First-principles data

A C atom (bonded to H and 2 C; one of 3 alike) of intact adsorbed pyridine on fluorinated monoclinic HfO₂(001) with 7.6 × 10¹⁴ bridging F atoms/cm² (coverage 0.95 per nm²) was studied in HSE06 ΔSCF on r2SCAN+rVV10 geometries (remark: its lab check passed, but had no case like this; one of several forms of this termination; the surface is metastable, as it has a lower form), where its E_B(C 1s) (adsorbate-free surface E_vac = 0, calibrated to one experimental line) equals 291.23 eV.
Within PBEsol ΔSCF on r2SCAN+rVV10 geometries, a C atom (bonded to O and Co, and to 2 Ru and Al of the surface; one of 2 alike) of intact adsorbed dicobalt hexacarbonyl tert-butylacetylene on pristine RuAl(110) (coverage 1.00 per nm²) (remark: its lab check passed, but had no case like this; partly dissociated, with a bond stretched by over 18%; at best metastable, as a reacted form is lower) is found to have a C 1s binding energy (referenced to the Fermi level, calibrated to one measured line) of 285.55 eV.
A C atom (bonded to 2 H, N and C; one of 4 alike) of intact adsorbed Zr(NEtMe)4 on amorphous Al2O3 with 7.2 OH per nm² (coverage 0.45 per nm²) was studied in PBEsol ΔSCF on r2SCAN+rVV10 geometries (remark: its lab check passed, but had no case like this; one small patch, and a learned potential made the glass; the surface is metastable, as it has a lower form; at best metastable, as a reacted form is lower; a bond of the surface opens), where its E_B(C 1s) (adsorbate-free surface E_vac = 0, calibrated to one experimental line) equals 290.70 eV.
A C atom (in C3H9ClSbSiTe; bonded to 3 H and Si; one of 3 alike) of the adsorbed product of the step O-SbCl2* + Te(SiMe3)2 → O-SbCl(Te(SiMe3))* + SiMe3Cl (earlier: SbCl3 binds at O-H and loses Cl as HCl) on α-cristobalite SiO₂(101) slab with single (Q3) silanols at a coverage of 4.9 nm⁻² (coverage 0.61 per nm²) was studied in r2SCAN ΔSCF on r2SCAN+rVV10 geometries (remark: its lab check passed, but had no case like this; the product may have lower forms; less sure, as electrons probably drifted into a level that the hole pulls down), where its E_B(C 1s) (adsorbate-free surface E_vac = 0, calibrated to one experimental line) equals 289.43 eV.
A C atom (bonded to 2 H and 2 C; one of 2 alike) of intact adsorbed butanal on clean Co(0001) surface (coverage 1.19 per nm²) was studied in r2SCAN ΔSCF on r2SCAN+rVV10 geometries (remark: its lab check passed, but had no case like this; the hole is probably overscreened in this small cell; a charge-transfer final state, so the main line may lie higher), where its C 1s binding energy (referenced to the Fermi level, calibrated to one measured line) equals 284.89 eV.
Within r2SCAN ΔSCF on r2SCAN+rVV10 geometries, a C atom (bonded to 2 H, N and C; C-N 1.45 Å, C-C 1.53 Å) of intact adsorbed Zr(NEtMe)4 on clean Ru(0001) surface (coverage 0.63 per nm²) (remark: its lab check passed, but had no case like this; the hole is probably overscreened in this small cell; a charge-transfer final state, so the main line may lie higher) is found to have a C 1s binding energy (referenced to the Fermi level, calibrated to one measured line) of 286.10 eV.
Within r2SCAN ΔSCF on r2SCAN+rVV10 geometries, a C atom (bonded to H, 2 C and Ru, and to Cu of the surface) of intact adsorbed Ru(EtCp)2 on bare Cu(100) (coverage 0.99 per nm²) (remark: its lab check passed, but had no case like this; partly dissociated, with a bond stretched by over 18%) is found to have a C 1s binding energy (referenced to the Fermi level, calibrated to one measured line) of 284.38 eV.
A C atom (bonded to 3 H and C; C-C 1.57 Å) of intact adsorbed ZnEt2 on (0001) surface of AlN with three fluorine atoms for every four outermost aluminum atoms (coverage 1.00 per nm²) was studied in HSE06 ΔSCF on r2SCAN+rVV10 geometries (remark: its lab check passed, but had no case like this; the slab has an unscreened polarization field; the slab's own field lowers the top's lines by roughly 0.55 eV against the substrate's; at best metastable, as a reacted form is lower; a bond of the surface opens), where its E_B(C 1s) (adsorbate-free surface E_vac = 0, calibrated to one experimental line) equals 291.15 eV.
Within HSE06 ΔSCF on r2SCAN+rVV10 geometries, a C atom (bonded to 3 H and Si; C-Si 1.86 Å) of intact adsorbed SiMe3(NMe2) on clean In₂O₃(111) (bixbyite, space group Ia-3) (coverage 0.56 per nm²) (remark: its lab check passed, but had no case like this) is found to have an E_B(C 1s) (adsorbate-free surface E_vac = 0, calibrated to one experimental line) of 289.19 eV.
Within HSE06 ΔSCF on r2SCAN+rVV10 geometries, a C atom (bonded to H and 2 C; one of 5 alike) of intact adsorbed aniline on adsorbate-free (100) surface of Si₀.₅Ge₀.₅ with p(2×2)-ordered tilted dimers (coverage 0.82 per nm²) (remark: one random arrangement of the alloy; less sure, as electrons probably drifted into a level that the hole pulls down) is found to have an E_B(C 1s) (adsorbate-free surface E_vac = 0, calibrated to one experimental line) of 290.13 eV.
Within PBEsol ΔSCF on r2SCAN+rVV10 geometries, a C atom (in C5H5Ni; bonded to H, 2 C and Ni; one of 5 alike) of reacted NiCp2 (split into C5H5Ni (on N) and C5H5 (on Ti)) on pristine TiN(100) (coverage 0.86 per nm²) (remark: its lab check passed, but had no case like this; other products may be lower) is found to have a C 1s binding energy (referenced to the Fermi level, calibrated to one measured line) of 284.90 eV.
A C atom (bonded to O and Mo, and to O of the surface) of intact adsorbed Mo(CO)6 on pristine MgO(100) (coverage 0.71 per nm²) was studied in HSE06 ΔSCF on r2SCAN+rVV10 geometries (remark: its lab check passed, but had no case like this; a bond of the surface opens; less sure, as electrons probably drifted into a level that the hole pulls down), where its E_B(C 1s) (adsorbate-free surface E_vac = 0, calibrated to one experimental line) equals 291.71 eV.
Within r2SCAN ΔSCF on r2SCAN+rVV10 geometries, a C atom (bonded to 3 H and N; C-N 1.47 Å; one of 7 alike) of intact adsorbed Mo(NMe2)4 on clean Mo(110) surface (coverage 0.89 per nm²) (remark: its lab check passed, but had no case like this; partly dissociated, with a bond stretched by over 18%) is found to have a C 1s binding energy (referenced to the Fermi level, calibrated to one measured line) of 285.37 eV.
A C atom (bonded to 3 H and C; one of 4 alike) of intact adsorbed Zr(NEtMe)4 on bare Si(100), with buckled dimers (p(2×2)) (coverage 0.42 per nm²) was studied in r2SCAN ΔSCF on r2SCAN+rVV10 geometries (remark: its lab check passed, but had no case like this; partly dissociated, with a bond stretched by over 18%), where its E_B(C 1s) (adsorbate-free surface E_vac = 0, calibrated to one experimental line) equals 290.28 eV.
A C atom (in C4H12N2Si; bonded to 3 H and N; C-N 1.49 Å; one of 3 alike) of reacted SiH(NMe2)3 (split into C4H12N2Si (on Ga and O), H (on Ga) and C2H6N (on Ga)) on bare β-Ga₂O₃ (010) surface (coverage 0.73 per nm²) was studied in r2SCAN ΔSCF on r2SCAN+rVV10 geometries (remark: its lab check passed, but had no case like this; the surface is metastable, as it has a lower form; other products may be lower), where its E_B(C 1s) (adsorbate-free surface E_vac = 0, calibrated to one experimental line) equals 291.42 eV.
Within RPBE ΔSCF on r2SCAN+rVV10 geometries, a C atom (in C6H18N3Si; bonded to 3 H and N; 3.3 Å above the adsorbate-free surface's top heavy atom) of reacted SiH(NMe2)3 (split into C6H18N3Si (on Pd) and H (on Pd)) on clean Pd(111) surface (coverage 0.95 per nm²) (remark: its lab check passed, but had no case like this; other products may be lower) is found to have a C 1s binding energy (referenced to the Fermi level, calibrated to one measured line) of 285.24 eV.
A C atom (in C2H5S; bonded to 2 H, C and S) of reacted EtSH (split into C2H5S (on Y) and H (on O)) on clean Y₂O₃(111) (bixbyite, space group Ia-3) (coverage 0.52 per nm²) was studied in r2SCAN ΔSCF on r2SCAN+rVV10 geometries (remark: its lab check passed, but had no case like this; other products may be lower), where its E_B(C 1s) (adsorbate-free surface E_vac = 0, calibrated to one experimental line) equals 290.18 eV.
A C atom (in C5H14NOSn; bonded to 3 H and N; one of 2 alike) of the adsorbed product of the step O-Sn(iPr)(NMe2)2* + H2O → O-Sn(iPr)(NMe2)(OH)* + HNMe2 (earlier: Sn(iPr)(NMe2)3 binds at O-H and loses NMe2 as HNMe2) on amorphous InGaZnO4 with 6.9 OH per nm² (coverage 0.86 per nm²) was studied in HSE06 ΔSCF on r2SCAN+rVV10 geometries (remark: its lab check passed, but had no case like this; one small patch, and a learned potential made the glass; the surface is metastable, as it has a lower form; the product may have lower forms), where its E_B(C 1s) (adsorbate-free surface E_vac = 0, calibrated to one experimental line) equals 290.54 eV.
A C atom (bonded to 3 H and C) of intact adsorbed butanal on clean W(110) surface (coverage 0.88 per nm²) was studied in PBEsol ΔSCF on r2SCAN+rVV10 geometries (remark: its lab check passed, but had no case like this; the hole is probably overscreened in this small cell), where its C 1s binding energy (referenced to the Fermi level, calibrated to one measured line) equals 285.02 eV.
A C atom (in C8H19N2Ta; bonded to 2 H, N and C; C-N 1.46 Å, C-C 1.52 Å) of the adsorbed product of the step O-H* + O-Ta(NtBu)(NEt2)2* → (O)2Ta(NtBu)(NEt2)* + HNEt2 (earlier: Ta(NtBu)(NEt2)3 binds at O-H and loses NEt2 as HNEt2) on amorphous Ta2O5 with 4.7 OH per nm² (coverage 0.79 per nm²) was studied in r2SCAN ΔSCF on r2SCAN+rVV10 geometries (remark: its lab check passed, but had no case like this; one small patch, and a learned potential made the glass; the surface is metastable, as it has a lower form; the product may have lower forms), where its E_B(C 1s) (adsorbate-free surface E_vac = 0, calibrated to one experimental line) equals 290.01 eV.
A C atom (bonded to O and Mo, and to Cu of the surface) of intact adsorbed Mo(CO)6 on pristine Cu₂O(111) (coverage 0.81 per nm²) was studied in PBEsol ΔSCF on r2SCAN+rVV10 geometries (remark: its lab check passed, but had no case like this; another termination may be more stable; the surface is metastable, as it has a lower form; partly dissociated, with a bond stretched by over 18%; includes a rearrangement of the slab; a bond of the surface opens; less sure, as electrons probably drifted into a level that the hole pulls down), where its E_B(C 1s) (adsorbate-free surface E_vac = 0, calibrated to one experimental line) equals 291.64 eV.
Within RPBE ΔSCF on r2SCAN+rVV10 geometries, a C atom (bonded to 3 H and C; one of 2 alike) of intact adsorbed AlMe2(OiPr) on bare Al(111) (coverage 0.91 per nm²) (remark: its lab check passed, but had no case like this; the hole is probably overscreened in this small cell) is found to have a C 1s binding energy (referenced to the Fermi level, calibrated to one measured line) of 285.34 eV.
Within HSE06 ΔSCF on r2SCAN+rVV10 geometries, a C atom (in C6H15InN; bonded to 2 H, N and C) of the adsorbed product of the step O-H* + InMe2(dmp) → O-InMe(dmp)* + CH4 (dmp = 3-dimethylaminopropyl) on hydroxylated (0001) slab of wurtzite ZnO (bridging OH: 5.6 nm⁻²) (coverage 0.92 per nm²) (remark: its lab check passed, but had no case like this; the slab has an unscreened polarization field; the slab's own field lowers the top's lines by roughly 0.2 eV against the substrate's; the product may have lower forms) is found to have an E_B(C 1s) (adsorbate-free surface E_vac = 0, calibrated to one experimental line) of 289.43 eV.
A C atom (bonded to 2 H, C and Ga; one of 2 alike) of intact adsorbed GaEt3 on bare, distorted (100) surface of cubic TaN (coverage 0.65 per nm²) was studied in RPBE ΔSCF on r2SCAN+rVV10 geometries (remark: its lab check passed, but had no case like this; the thin slab distorts; the surface is metastable, as it has a lower form; the slab is probably too thin, so it may be 0.4 eV off; the hole is probably overscreened in this small cell), where its C 1s binding energy (referenced to the Fermi level, calibrated to one measured line) equals 284.76 eV.
A C atom (bonded to H and 2 C, and to Si of the surface) of intact adsorbed RuCp2 on clean (010)-oriented NiSi surface (Pnma convention, b shorter than a and c) (coverage 0.89 per nm²) was studied in RPBE ΔSCF on r2SCAN+rVV10 geometries (remark: its lab check passed, but had no case like this; the thin slab distorts; the surface is metastable, as it has a lower form; partly dissociated, with a bond stretched by over 18%), where its C 1s binding energy (referenced to the Fermi level, calibrated to one measured line) equals 284.33 eV.
A C atom (bonded to 5 Ti at 2.01 to 2.13 Å; 2.1 Å from the defect's centre; 2.0 Å into the electrode from the electrode's outer plane) at a Ti vacancy (in the electrode's outer plane) in a stack of monoclinic HfO2(001) between Ti3AlC(001) electrodes was studied in r2SCAN ΔSCF (remark: atoms' shifts narrowly missed their lab check; one small model of the interface; atoms move off their sites; the stack's own moments are left out), where its C 1s BE (vs. E_F, calibrated to one measured line) equals 281.67 eV and its ΔBE of C 1s (reference: mean line inside the electrode, defect absent) equals -0.31 eV.
Within r2SCAN ΔSCF on r2SCAN+rVV10 geometries, a C atom (bonded to O and W, and to N of the surface; one of 3 alike) of intact adsorbed W(CO)6 on bare β-Si₃N₄ (0001) surface (coverage 0.67 per nm²) (remark: its lab check passed, but had no case like this; the surface is metastable, as it has a lower form; less sure, as electrons probably drifted into a level that the hole pulls down) is found to have an E_B(C 1s) (adsorbate-free surface E_vac = 0, calibrated to one experimental line) of 290.81 eV.
A C atom (in C3H9Si; bonded to 3 H and Si; one of 3 alike) of reacted SiMe3Cl (split into C3H9Si (on O) and Cl (on La)) on hydroxylated hexagonal La₂O₃(0001) with a surface OH concentration of 10.0 × 10¹⁴ cm⁻² (coverage 0.83 per nm²) was studied in HSE06 ΔSCF on r2SCAN+rVV10 geometries (remark: its lab check passed, but had no case like this; one of several forms of this termination; the surface is metastable, as it has a lower form; other products may be lower; a little less sure, as it converged slowly), where its E_B(C 1s) (adsorbate-free surface E_vac = 0, calibrated to one experimental line) equals 287.88 eV.
A C atom (in CH3; bonded to 3 H, and to Ti of the surface) of the adsorbed product of the step AlMe3 → AlMe2* + Me* on bare rutile TiO2(110) (coverage 0.87 per nm²) was studied in PBEsol ΔSCF on r2SCAN+rVV10 geometries (remark: its lab check passed, but had no case like this; the product may have lower forms), where its E_B(C 1s) (adsorbate-free surface E_vac = 0, calibrated to one experimental line) equals 288.36 eV.
A C atom (bonded to 3 H and Si; one of 3 alike) of intact adsorbed SiMe3(OMe) on bare Ge(100) slab with p(2×2) dimer buckling (coverage 0.78 per nm²) was studied in PBEsol ΔSCF on r2SCAN+rVV10 geometries (remark: its lab check passed, but had no case like this), where its E_B(C 1s) (adsorbate-free surface E_vac = 0, calibrated to one experimental line) equals 289.30 eV.
A C atom (bonded to 3 H and C; C-C 1.53 Å) of intact adsorbed tBuNH2 on Ir(111)-(2×2)-O (θ = 1/4, fcc sites) (coverage 0.98 per nm²) was studied in r2SCAN ΔSCF on r2SCAN+rVV10 geometries (remark: its lab check passed, but had no case like this; the hole is probably overscreened in this small cell), where its C 1s binding energy (referenced to the Fermi level, calibrated to one measured line) equals 284.93 eV.